Formula	System	Functional	Bond length C-O (the shortest at the defect) [Å]
alpha-quartz silicon(IV) oxide	defect pair of a carbon-on-silicon substitution and a gallium-on-silicon substitution, charge 0, C1 symmetry	RPBE at r2SCAN's lattice	1.246